Computed values

formula & space group & system & method & distance between the W-W neighbours that the load stretches most (at 0% tensile strain) [Å] & distance between the W-W neighbours that the load stretches most (at 1% tensile strain) [Å] & distance between the W-W neighbours that the load stretches most (at 2.5% tensile strain) [Å] & distance between the W-W neighbours that the load stretches most (at 5% tensile strain) [Å] & distance between the W-W neighbours that the load stretches most (at 7.5% tensile strain) [Å] & distance between the W-W neighbours that the load stretches most (at 10% tensile strain) [Å] \\
\hline
W & Im-3m & in tension along [111], other stresses relaxed & r2SCAN & 2.743 & 2.770 & 2.811 & 2.880 & 2.948 & 3.017 \\